Simulation summary

isolated neutral Te–Os diatomic system, lowest electronic state found, relative to the separate atoms / scalar-relativistic ωB97M-V (remark: not checked against measurements) / interatomic potential at 0.9 Å: 493.0 eV / interatomic potential at 1 Å: 313.3 eV / interatomic potential at 1.1 Å: 201.8 eV